DFT results

SG4 gives lanthanum tantalate (LaTaO4) [Cmc21, no. 36] (under biaxial strain of -1.5% in the (100) plane) an energy relative to the unstrained cell of 4.482 meV/atom and a mean in-plane stress, positive in tension of -3.293 GPa.
vdW-DF3-opt2 predicts that K2AgSbO4 [I-4, no. 82] (ε_biax = +2% in the (001) plane, all other strains zero) has an energy relative to the unstrained cell of 4.328 meV/atom and a mean in-plane stress, positive in tension of 2.076 GPa.
MS0 gives β-NaFeO2-type magnesium silicon nitride (under biaxial strain of +1.6% in the (001) plane) an energy relative to the unstrained cell of 6.409 meV/atom and a mean in-plane stress, positive in tension of 6.406 GPa.
PBEsol gives CdHgS2 [C2] (+1.2% biaxial strain in the (010) plane) an energy relative to the unstrained cell of 1.515 meV/atom and a mean in-plane stress, positive in tension of 0.920 GPa.
BEEF-vdW predicts that LiHfIrGe [F-43m, no. 216] (+1.5% shear deformation between [001] and [110]) has an energy relative to the unstrained cell of 1.092 meV/atom and a shear stress of 1.534 GPa.
PBEsol gives palladinite (palladium(II) oxide) (+1% axial strain in the [001] direction) an energy relative to the unstrained cell of 0.600 meV/atom and a uniaxial stress, positive in tension of 1.611 GPa.
PBEsol gives Sc2Te2Se [Cc, no. 9] (+4.5% shear deformation between [010] and [001]) an energy relative to the unstrained cell of 6.004 meV/atom and a shear stress of 1.564 GPa.
TM gives Mg2ZnN2 [I4/mmm] (+2% uniaxial strain along [100], other dimensions held) an energy relative to the unstrained cell of 3.341 meV/atom and a uniaxial stress, positive in tension of 4.749 GPa.
GFN1-xTB (tight binding) predicts that AlB4N5 [Imm2] (+2% biaxial strain in the (001) plane) has an energy relative to the unstrained cell of 9.614 meV/atom and a mean in-plane stress, positive in tension of 10.90 GPa.
PBEsol predicts that chalcopyrite zinc silicon phosphide [I-42d, no. 122] (-0.8% axial strain in the [100] direction) has an energy relative to the unstrained cell of 0.400 meV/atom and a uniaxial stress, positive in tension of -0.809 GPa.
Tersoff (force field) gives Si3C [C2/m, no. 12] (under biaxial strain of +1.5% in the (001) plane) an energy relative to the unstrained cell of 4.633 meV/atom and a mean in-plane stress, positive in tension of 3.377 GPa.
PBEsol+D3 gives rock salt magnesium selenide [Fm-3m, no. 225] (-0.75% axial strain in the [111] direction) an energy relative to the unstrained cell of 0.430 meV/atom and a uniaxial stress, positive in tension of -0.880 GPa.